Calculated properties

At the rev-vdW-DF2 level, the reaction Ir(MeCp)(cod)* → Ir(cod)* + (MeCp)* on Ir(211) precovered with 7.7 O per nm² (1.82 nm² cell, cod: 1,5-cyclooctadiene) (remark: this method missed its lab check on clean surfaces' barriers; it binds differently on the clean surface) shows an energy of the transition state less that on the clean surface, both relative to the gas of 1.99 eV.
According to r2SCAN+rVV10//rev-vdW-DF2, the reaction Ru(CH2CHCHCH2)(PhEt)* → Ru(CH2CHCHCH2)* + PhEt* on Ru(10-15) precovered with 5.9 CO per nm² (1.69 nm² cell, PhEt: ethylbenzene) (remark: the same calculation in rev-vdW-DF2 missed its lab check on clean surfaces' barriers; the clean surface's value is doubtful; the saddle is mainly another motion than the bond's breaking; the top lies below the separated reactants or products) has an energy of the transition state less that on the clean surface, both relative to the gas of 0.39 eV.
At the r2SCAN+rVV10//rev-vdW-DF2 level, the reaction Rh(EtCp)(chd)* + H* → Rh(chd)* + EtCpH* on Rh(211) precovered with 11.2 H per nm² (1.78 nm² cell, EtCpH: 1-ethylcyclopentadiene, chd: 1,3-cyclohexadiene) (remark: the same calculation in rev-vdW-DF2 missed its lab check on clean surfaces' barriers; the clean surface's value is doubtful; an earlier saddle may be higher; the slab's lower magnetic state isn't used; it binds differently on the clean surface; the clean surface's cell may differ in width) shows an energy of the transition state less that on the clean surface, both relative to the gas of -1.42 eV.
At the rev-vdW-DF2 level, the reaction MoCp(CO)2(NO)* + O* → Mo(cyclo[CCHCHCHCH])(CO)2(NO)* + OH* on Mo(321) precovered with 10.8 O per nm² (slab area 1.67 × 10⁻¹⁴ cm² per cell) (remark: this method missed its lab check on clean surfaces' barriers; the clean surface's cell may differ in width) shows an energy of the transition state less that on the clean surface, both relative to the gas of 4.56 eV.